1. Al4BaSe7 (space group Pc, monoclinic), neutral Se vacancy (site 4 of 7), 24-atom supercell: DD-r2SCANH computed widest gap near the Fermi level 3.291 eV, computed gap between filled and empty levels 3.291 eV